At the PBEsol level, B2 cobalt aluminide (under biaxial strain of -1% in the (001) plane) shows a resistivity times mean free path, ρλ (in the basal plane) of 18.00 10⁻¹⁶ Ω m², a resistivity times mean free path, ρλ (along c) of 14.11 10⁻¹⁶ Ω m², an energy relative to the unstrained cell of 2.483 meV/atom and a mean in-plane stress, positive in tension of -3.358 GPa.

According to r2SCAN, AlB2-type vanadium diboride (under 5 GPa) has a resistivity times mean free path, ρλ (in the basal plane) of 7.827 10⁻¹⁶ Ω m² and a resistivity times mean free path, ρλ (along c) of 6.114 10⁻¹⁶ Ω m².

At the PBEsol level, face-centered cubic palladium (biaxially strained by +2.25% in the (001) plane, cell otherwise fixed) shows a resistivity times mean free path, ρλ (in the basal plane) of 4.144 10⁻¹⁶ Ω m², a resistivity times mean free path, ρλ (along c) of 4.197 10⁻¹⁶ Ω m², an energy relative to the unstrained cell of 18.51 meV/atom and a mean in-plane stress, positive in tension of 8.302 GPa.

At the r2SCAN level, tin arsenide (I4mm) shows a resistivity times mean free path, ρλ (in the basal plane) of 9.430 10⁻¹⁶ Ω m² and a resistivity times mean free path, ρλ (along c) of 93.95 10⁻¹⁶ Ω m².

According to r2SCAN, γ-molybdenum monocarbide (P-6m2) has a resistivity times mean free path, ρλ (in the basal plane) of 16.00 10⁻¹⁶ Ω m² and a resistivity times mean free path, ρλ (along c) of 20.21 10⁻¹⁶ Ω m².

At the LDA level, hcp Ag (P63/mmc) (at 3 GPa) shows a resistivity times mean free path, ρλ (in the basal plane) of 7.660 10⁻¹⁶ Ω m² and a resistivity times mean free path, ρλ (along c) of 8.355 10⁻¹⁶ Ω m².

At the r2SCAN level, aluminum (Fm-3m) (under biaxial strain of +0.75% in the (001) plane) shows a resistivity times mean free path, ρλ (in the basal plane) of 5.222 10⁻¹⁶ Ω m² and a resistivity times mean free path, ρλ (along c) of 5.476 10⁻¹⁶ Ω m².

At the r2SCAN level, TiAl3-type InPd<sub>3</sub> shows a resistivity times mean free path, ρλ (in the basal plane) of 12.73 10⁻¹⁶ Ω m² and a resistivity times mean free path, ρλ (along c) of 9.516 10⁻¹⁶ Ω m².

According to PBEsol, CsN<sub>2</sub> (I4/mmm) (at the lattice parameters of CsO<sub>2</sub>) has a resistivity times mean free path, ρλ (in the basal plane) of 21.36 10⁻¹⁶ Ω m² and a resistivity times mean free path, ρλ (along c) of 11.46 10⁻¹⁶ Ω m².

At the r2SCAN level, B2 ScRu (Pm-3m) (under biaxial strain of +1% in the (001) plane) shows a resistivity times mean free path, ρλ (in the basal plane) of 6.606 10⁻¹⁶ Ω m², a resistivity times mean free path, ρλ (along c) of 6.469 10⁻¹⁶ Ω m², an energy relative to the unstrained cell of 2.630 meV/atom and a mean in-plane stress, positive in tension of 2.678 GPa.

At the PBEsol level, fcc iridium (under biaxial strain of -1.5% in the (001) plane) shows a resistivity times mean free path, ρλ (in the basal plane) of 3.714 10⁻¹⁶ Ω m², a resistivity times mean free path, ρλ (along c) of 3.424 10⁻¹⁶ Ω m², an energy relative to the unstrained cell of 14.12 meV/atom and a mean in-plane stress, positive in tension of -11.16 GPa.

According to PBEsol, tungsten (Im-3m) (under biaxial strain of -2% in the (001) plane) has a resistivity times mean free path, ρλ (in the basal plane) of 7.244 10⁻¹⁶ Ω m², a resistivity times mean free path, ρλ (along c) of 7.460 10⁻¹⁶ Ω m², an energy relative to the unstrained cell of 23.94 meV/atom and a mean in-plane stress, positive in tension of -12.88 GPa.